Relaxed structures from a DFT study of Hf on Si's site at the Lomer edge dislocation in Si (Fd-3m)

They can include metastable forms and reference structures, such as a clean host or a free molecule. Learned potentials proposed many of the starting structures, and made any amorphous part.

The defect in the dipole's cell (HfSi559), relaxed in r2SCAN:
560
Lattice="19.118 -19.3038 -1.9265 19.1181 19.3038 1.9234 0 0 15.3992" pbc="T T T"
Si 17.857 -10.223 -0.073
Si 19.197 -17.252 -0.002
Si 21.216 -15.873 -0.002
Si 17.392 -15.84 -0.004
Si 23.507 -11.794 0.031
Si 19.626 -11.745 0.006
Si 15.963 -11.62 -0.023
Si 12.156 -11.541 -0.007
Si 25.452 -10.386 0.005
Si 10.214 -10.289 -0.004
Si 14.086 -10.276 -0.014
Si 8.273 -6.476 -0.001
Si 12.112 -6.47 -0.002
Si 15.814 -6.304 -0.007
Si 23.359 -6.2 -0.009
Si 27.332 -6.042 -0.004
Si 31.266 -6.036 -0.003
Si 10.19 -5.24 -0.002
Si 6.488 -5.029 -0.001
Si 13.888 -5.017 0
Si 21.337 -4.836 0.012
Si 25.257 -4.753 -0.01
Si 33.33 -4.74 -0.003
Si 29.299 -4.575 -0.003
Si 8.997 -1.252 -0.001
Si 11.377 -1.243 0
Si 5.409 -0.771 0
Si 1.537 -0.713 0
Si 14.953 -0.741 0.002
Si 18.838 -0.701 0.001
Si 22.708 -0.676 -0.007
Si 35.901 -0.668 -0.003
Si 26.661 -0.544 -0.004
Si 31.96 -0.542 -0.003
Si 21.597 -10.437 0.056
Si 17.464 -4.706 0.054
Si 19.332 -6.097 0.231
Si 18.847 -18.596 1.923
Si 17.58 -14.487 1.924
Si 21.396 -14.506 1.926
Si 23.417 -13.179 1.945
Si 19.531 -13.115 1.925
Si 15.856 -12.959 1.899
Si 10.202 -9.012 1.924
Si 14.062 -9.004 1.92
Si 17.782 -8.994 1.922
Si 21.552 -8.966 1.924
Si 25.447 -8.941 1.924
Si 29.309 -8.927 1.922
Si 8.267 -7.751 1.924
Si 12.134 -7.746 1.923
Si 15.903 -7.614 1.922
Si 23.462 -7.58 1.928
Si 27.369 -7.486 1.923
Si 10.191 -3.996 1.924
Si 6.58 -3.729 1.924
Si 13.8 -3.713 1.925
Si 21.198 -3.442 1.929
Si 25.146 -3.349 1.918
Si 33.458 -3.342 1.922
Si 29.305 -3.112 1.921
Si 8.5 -2.484 1.924
Si 11.874 -2.476 1.925
Si 4.985 -2.104 1.925
Si 15.354 -2.047 1.948
Si 19.184 -2.043 1.927
Si 23.04 -2.025 1.921
Si 35.566 -2.021 1.921
Si 27.047 -1.9 1.918
Si 31.563 -1.893 1.921
Si 7.94 1.887 1.925
Si 12.438 1.904 1.926
Si 3.938 2.014 1.925
Si 16.445 2.029 1.925
Si 20.307 2.058 1.923
Si 24.103 2.095 1.919
Si 34.522 2.103 1.92
Si 27.629 2.48 1.92
Si 31.011 2.487 1.921
Si 10.189 3.112 1.925
Si 6.047 3.331 1.926
Si 14.338 3.347 1.925
Si 18.289 3.441 1.924
Si 22.118 3.462 1.922
Si 25.703 3.718 1.92
Si 32.934 3.735 1.918
Si 29.318 3.997 1.921
Si 8.264 7.477 1.925
Si 12.132 7.484 1.924
Si 16.038 7.572 1.924
Si 19.883 7.564 1.923
Si 23.621 7.624 1.922
Si 27.395 7.75 1.921
Si 10.196 8.924 1.925
Si 14.058 8.936 1.924
Si 17.957 8.957 1.924
Si 21.729 8.983 1.923
Si 25.467 9.009 1.922
Si 23.679 12.989 1.923
Si 16.106 13.137 1.924
Si 19.974 13.107 1.923
Si 18.109 14.495 1.923
Si 21.926 14.483 1.923
Si 19.619 -7.578 2.007
Si 17.328 -3.384 1.972
Si 19.195 -17.253 3.848
Si 21.214 -15.876 3.849
Si 17.387 -15.844 3.847
Si 15.896 -11.683 3.848
Si 19.625 -11.746 3.848
Si 23.471 -11.746 3.848
Si 12.134 -11.553 3.847
Si 21.551 -10.357 3.85
Si 25.446 -10.375 3.849
Si 10.199 -10.293 3.848
Si 14.057 -10.289 3.846
Si 17.781 -10.323 3.85
Si 8.275 -6.476 3.849
Si 12.118 -6.472 3.848
Si 15.824 -6.305 3.849
Si 23.393 -6.169 3.849
Si 27.346 -6.035 3.847
Si 31.271 -6.034 3.847
Si 10.195 -5.242 3.848
Si 6.49 -5.03 3.849
Si 13.896 -5.017 3.848
Si 25.282 -4.74 3.848
Si 33.333 -4.739 3.847
Si 29.308 -4.572 3.847
Si 8.997 -1.252 3.849
Si 11.377 -1.241 3.85
Si 5.409 -0.772 3.85
Si 1.537 -0.714 3.849
Si 22.713 -0.665 3.847
Si 35.901 -0.668 3.846
Si 26.663 -0.545 3.845
Si 31.96 -0.542 3.846
Si 3.602 0.661 3.85
Si 24.527 0.764 3.845
Si 34.096 0.768 3.845
Si 28.125 1.244 3.844
Si 30.509 1.251 3.845
Si 10.193 4.574 3.849
Si 14.217 4.744 3.849
Si 18.113 4.813 3.847
Si 21.933 4.819 3.847
Si 25.615 5.022 3.845
Si 33.043 5.048 3.835
Si 29.327 5.246 3.844
Si 12.155 6.037 3.849
Si 16.109 6.171 3.849
Si 19.979 6.198 3.848
Si 23.688 6.31 3.846
Si 27.401 6.472 3.844
Si 31.249 6.484 3.84
Si 17.955 10.348 3.849
Si 21.725 10.318 3.848
Si 25.461 10.292 3.847
Si 14.055 10.371 3.849
Si 16.036 11.734 3.849
Si 19.879 11.74 3.848
Si 23.615 11.677 3.847
Si 12.127 11.821 3.849
Si 22.115 15.839 3.848
Si 18.288 15.866 3.848
Si 20.306 17.247 3.848
Si 19.524 -6.189 3.886
Si 17.567 -4.803 3.853
Si 21.39 -4.81 3.855
Si 14.945 -0.731 3.866
Si 18.845 -0.698 3.852
Si 7.544 0.538 3.85
Si 12.818 0.562 3.856
Si 16.775 0.677 3.851
Si 20.654 0.72 3.85
Si 6.185 4.712 3.862
Si 8.233 6.031 3.851
Si 18.845 -18.596 5.773
Si 17.578 -14.49 5.773
Si 21.393 -14.504 5.773
Si 19.53 -13.113 5.773
Si 23.396 -13.146 5.772
Si 15.827 -12.995 5.773
Si 10.199 -9.013 5.774
Si 14.055 -9.008 5.773
Si 17.782 -8.985 5.773
Si 21.551 -8.963 5.772
Si 25.447 -8.938 5.772
Si 29.309 -8.926 5.772
Si 8.265 -7.75 5.774
Si 12.13 -7.746 5.773
Si 15.896 -7.618 5.773
Si 19.626 -7.568 5.773
Si 23.467 -7.575 5.772
Si 27.371 -7.484 5.772
Si 10.194 -3.996 5.773
Si 6.58 -3.73 5.774
Si 13.801 -3.716 5.773
Si 17.378 -3.446 5.773
Si 21.211 -3.425 5.772
Si 25.158 -3.339 5.772
Si 33.459 -3.341 5.772
Si 29.31 -3.109 5.772
Si 8.502 -2.488 5.772
Si 11.878 -2.476 5.774
Si 4.985 -2.106 5.774
Si 15.387 -2.082 5.773
Si 19.191 -2.046 5.773
Si 23.053 -2.015 5.773
Si 35.566 -2.02 5.772
Si 27.055 -1.893 5.773
Si 31.565 -1.891 5.772
Si 7.943 1.881 5.779
Si 12.429 1.913 5.774
Si 3.937 2.012 5.776
Si 16.448 2.033 5.773
Si 20.307 2.066 5.773
Si 24.105 2.097 5.772
Si 34.519 2.101 5.771
Si 27.63 2.479 5.77
Si 31.011 2.489 5.767
Si 10.186 3.117 5.775
Si 6.051 3.322 5.782
Si 14.337 3.348 5.774
Si 18.289 3.446 5.773
Si 22.121 3.465 5.773
Si 25.705 3.72 5.771
Si 32.935 3.737 5.761
Si 29.318 3.998 5.769
Si 8.256 7.481 5.774
Si 12.129 7.485 5.774
Si 16.036 7.572 5.774
Si 19.88 7.564 5.773
Si 23.617 7.622 5.772
Si 27.385 7.745 5.772
Si 10.191 8.927 5.774
Si 14.055 8.936 5.774
Si 17.955 8.957 5.774
Si 21.726 8.983 5.773
Si 25.461 9.008 5.772
Si 23.68 12.989 5.772
Si 16.108 13.137 5.774
Si 19.974 13.107 5.773
Si 18.11 14.496 5.773
Si 21.927 14.483 5.773
Si 19.195 -17.253 7.698
Si 21.214 -15.876 7.696
Si 17.388 -15.844 7.698
Si 15.896 -11.683 7.699
Si 19.625 -11.746 7.697
Si 23.471 -11.746 7.696
Si 12.134 -11.553 7.699
Si 21.551 -10.357 7.695
Si 25.446 -10.375 7.696
Si 10.2 -10.292 7.699
Si 14.057 -10.289 7.701
Si 17.781 -10.323 7.697
Si 8.275 -6.476 7.699
Si 12.117 -6.472 7.699
Si 15.823 -6.305 7.698
Si 19.524 -6.189 7.66
Si 23.392 -6.169 7.695
Si 27.346 -6.035 7.697
Si 31.271 -6.034 7.697
Si 10.195 -5.241 7.699
Si 6.49 -5.03 7.699
Si 13.896 -5.017 7.698
Si 17.567 -4.803 7.693
Si 21.39 -4.81 7.69
Si 25.282 -4.741 7.697
Si 33.333 -4.739 7.697
Si 29.308 -4.571 7.697
Si 8.999 -1.259 7.698
Si 11.378 -1.243 7.698
Si 5.41 -0.774 7.699
Si 1.536 -0.714 7.699
Si 14.945 -0.731 7.68
Si 18.846 -0.698 7.694
Si 22.714 -0.664 7.698
Si 35.899 -0.667 7.697
Si 26.666 -0.542 7.7
Si 31.959 -0.541 7.698
Si 7.548 0.529 7.699
Si 12.818 0.562 7.691
Si 3.602 0.658 7.699
Si 16.775 0.677 7.695
Si 20.654 0.721 7.695
Si 24.529 0.765 7.7
Si 34.093 0.769 7.697
Si 28.129 1.249 7.699
Si 30.515 1.259 7.698
Si 10.19 4.575 7.7
Si 6.171 4.731 7.699
Si 14.215 4.745 7.699
Si 18.111 4.813 7.699
Si 21.931 4.819 7.699
Si 25.611 5.019 7.699
Si 33.019 5.023 7.697
Si 29.318 5.24 7.697
Si 8.228 6.034 7.699
Si 12.152 6.038 7.699
Si 16.108 6.171 7.699
Si 19.978 6.198 7.699
Si 23.685 6.31 7.698
Si 27.395 6.47 7.698
Si 31.239 6.476 7.697
Si 17.955 10.348 7.699
Si 21.724 10.318 7.698
Si 25.459 10.291 7.698
Si 14.055 10.371 7.699
Si 16.036 11.734 7.699
Si 19.879 11.74 7.698
Si 23.614 11.677 7.697
Si 12.128 11.822 7.699
Si 22.115 15.839 7.698
Si 18.288 15.867 7.698
Si 20.306 17.247 7.698
Si 19.619 -7.578 9.539
Si 18.847 -18.596 9.624
Si 17.58 -14.487 9.622
Si 21.396 -14.506 9.62
Si 23.417 -13.178 9.599
Si 19.531 -13.115 9.62
Si 15.856 -12.959 9.648
Si 10.202 -9.011 9.624
Si 14.062 -9.004 9.626
Si 17.782 -8.994 9.624
Si 21.552 -8.966 9.62
Si 25.447 -8.941 9.621
Si 29.309 -8.927 9.622
Si 8.267 -7.75 9.624
Si 12.134 -7.746 9.624
Si 15.903 -7.614 9.624
Si 23.462 -7.58 9.616
Si 27.369 -7.486 9.621
Si 10.192 -3.997 9.625
Si 6.58 -3.73 9.624
Si 13.801 -3.714 9.622
Si 17.329 -3.384 9.574
Si 21.199 -3.44 9.615
Si 25.146 -3.348 9.626
Si 33.458 -3.341 9.622
Si 29.305 -3.111 9.623
Si 8.501 -2.487 9.624
Si 11.875 -2.477 9.623
Si 4.985 -2.106 9.625
Si 15.354 -2.048 9.598
Si 19.184 -2.042 9.619
Si 23.041 -2.024 9.624
Si 35.565 -2.02 9.622
Si 27.047 -1.899 9.626
Si 31.563 -1.892 9.623
Si 7.944 1.881 9.618
Si 12.439 1.904 9.622
Si 3.937 2.012 9.622
Si 16.446 2.029 9.621
Si 20.307 2.059 9.623
Si 24.103 2.096 9.627
Si 34.519 2.101 9.622
Si 27.631 2.482 9.625
Si 31.011 2.489 9.629
Si 10.19 3.112 9.622
Si 6.051 3.322 9.615
Si 14.339 3.347 9.623
Si 18.289 3.441 9.623
Si 22.119 3.462 9.624
Si 25.704 3.719 9.626
Si 32.935 3.737 9.633
Si 29.319 3.999 9.626
Si 8.256 7.481 9.624
Si 12.129 7.485 9.624
Si 16.036 7.572 9.624
Si 19.88 7.564 9.624
Si 23.617 7.622 9.623
Si 27.386 7.746 9.623
Si 10.191 8.927 9.623
Si 14.055 8.936 9.624
Si 17.955 8.957 9.624
Si 21.726 8.983 9.623
Si 25.461 9.008 9.623
Si 23.68 12.989 9.623
Si 16.108 13.137 9.624
Si 19.974 13.107 9.623
Si 18.11 14.496 9.623
Si 21.927 14.483 9.623
Si 19.334 -6.097 11.316
Si 19.197 -17.252 11.548
Si 21.217 -15.873 11.547
Si 17.392 -15.84 11.549
Si 23.507 -11.793 11.514
Si 19.626 -11.745 11.54
Si 21.597 -10.437 11.488
Si 25.453 -10.386 11.538
Si 8.273 -6.476 11.55
Si 12.113 -6.471 11.55
Si 27.332 -6.042 11.548
Si 31.266 -6.036 11.547
Si 6.488 -5.029 11.55
Si 13.888 -5.017 11.547
Si 21.337 -4.835 11.531
Si 17.465 -4.706 11.492
Si 33.33 -4.74 11.547
Si 29.299 -4.574 11.547
Si 8.997 -1.252 11.548
Si 11.377 -1.243 11.548
Si 5.409 -0.772 11.549
Si 1.537 -0.714 11.549
Si 14.953 -0.741 11.544
Si 18.838 -0.701 11.545
Si 35.9 -0.668 11.547
Si 26.661 -0.544 11.549
Si 31.96 -0.542 11.548
Si 7.544 0.538 11.547
Si 12.824 0.556 11.547
Si 3.602 0.661 11.549
Si 16.773 0.676 11.547
Si 20.651 0.713 11.548
Si 34.096 0.769 11.548
Si 28.124 1.244 11.548
Si 30.508 1.251 11.55
Si 10.194 4.572 11.547
Si 6.186 4.712 11.536
Si 14.217 4.743 11.548
Si 18.113 4.811 11.548
Si 21.932 4.819 11.549
Si 25.616 5.024 11.549
Si 8.234 6.029 11.545
Si 12.155 6.036 11.548
Si 16.11 6.17 11.548
Si 19.978 6.197 11.548
Si 23.687 6.31 11.548
Si 27.401 6.474 11.55
Si 17.955 10.348 11.549
Si 21.725 10.319 11.548
Si 25.461 10.292 11.548
Si 14.055 10.371 11.549
Si 16.035 11.734 11.549
Si 19.879 11.74 11.548
Si 23.615 11.677 11.548
Si 12.127 11.821 11.548
Si 22.115 15.839 11.548
Si 18.287 15.866 11.548
Si 20.306 17.246 11.548
Si 15.963 -11.62 11.57
Si 12.156 -11.54 11.555
Si 10.214 -10.288 11.552
Si 14.086 -10.275 11.561
Si 17.857 -10.223 11.619
Si 15.814 -6.304 11.553
Si 23.359 -6.199 11.553
Si 10.191 -5.241 11.55
Si 25.257 -4.752 11.553
Si 22.708 -0.677 11.552
Si 24.521 0.757 11.552
Si 33.043 5.048 11.559
Si 29.328 5.247 11.551
Si 31.25 6.485 11.554
Si 18.848 -18.595 13.473
Si 17.585 -14.48 13.472
Si 21.397 -14.504 13.472
Si 23.403 -13.154 13.472
Si 19.541 -13.106 13.472
Si 15.851 -12.964 13.473
Si 21.633 -9.213 13.472
Si 10.235 -9.004 13.474
Si 14.147 -8.97 13.473
Si 25.454 -8.958 13.471
Si 29.312 -8.931 13.472
Si 18.125 -8.739 13.473
Si 8.287 -7.752 13.474
Si 12.183 -7.744 13.474
Si 16.041 -7.611 13.473
Si 23.449 -7.637 13.471
Si 27.37 -7.492 13.472
Hf 20.277 -7.036 13.474
Si 10.189 -3.994 13.474
Si 6.579 -3.728 13.474
Si 13.797 -3.717 13.473
Si 21.17 -3.46 13.472
Si 17.351 -3.421 13.472
Si 25.145 -3.349 13.472
Si 33.457 -3.342 13.472
Si 29.302 -3.113 13.472
Si 8.499 -2.483 13.473
Si 11.874 -2.475 13.474
Si 4.984 -2.104 13.474
Si 15.369 -2.07 13.473
Si 19.176 -2.044 13.473
Si 23.031 -2.046 13.472
Si 35.565 -2.021 13.472
Si 27.045 -1.899 13.472
Si 31.562 -1.893 13.472
Si 7.941 1.886 13.473
Si 12.438 1.904 13.473
Si 3.938 2.014 13.473
Si 16.446 2.028 13.473
Si 20.306 2.058 13.473
Si 24.103 2.098 13.473
Si 34.522 2.103 13.472
Si 27.629 2.481 13.472
Si 31.01 2.487 13.474
Si 10.19 3.112 13.473
Si 6.047 3.331 13.472
Si 14.338 3.346 13.473
Si 18.289 3.441 13.473
Si 22.118 3.462 13.473
Si 25.704 3.72 13.473
Si 32.934 3.735 13.476
Si 29.318 3.997 13.473
Si 8.264 7.476 13.472
Si 12.133 7.483 13.473
Si 16.038 7.572 13.473
Si 19.882 7.564 13.473
Si 23.621 7.624 13.473
Si 27.396 7.751 13.474
Si 10.196 8.924 13.472
Si 14.058 8.935 13.473
Si 17.957 8.957 13.473
Si 21.729 8.983 13.473
Si 25.467 9.009 13.473
Si 23.679 12.989 13.473
Si 16.106 13.137 13.474
Si 19.973 13.107 13.473
Si 18.108 14.496 13.473
Si 21.926 14.483 13.473
Si 7.544 0.538 15.399
Si 12.824 0.556 15.399
Si 3.602 0.662 15.399
Si 16.773 0.677 15.398
Si 20.651 0.713 15.397
Si 24.521 0.757 15.393
Si 34.096 0.769 15.396
Si 28.125 1.244 15.396
Si 30.509 1.251 15.397
Si 10.193 4.572 15.398
Si 6.175 4.726 15.398
Si 14.217 4.743 15.398
Si 18.112 4.811 15.398
Si 21.931 4.819 15.397
Si 25.615 5.024 15.396
Si 33.04 5.044 15.396
Si 29.325 5.245 15.397
Si 8.232 6.03 15.398
Si 12.155 6.036 15.398
Si 16.11 6.17 15.398
Si 19.978 6.197 15.398
Si 23.686 6.31 15.397
Si 27.4 6.473 15.397
Si 31.247 6.481 15.396
Si 17.957 10.348 15.398
Si 21.731 10.319 15.397
Si 25.474 10.294 15.397
Si 14.057 10.37 15.398
Si 16.037 11.734 15.398
Si 19.883 11.739 15.398
Si 23.623 11.677 15.397
Si 12.128 11.82 15.398
Si 22.114 15.84 15.398
Si 18.287 15.866 15.398
Si 20.306 17.247 15.398
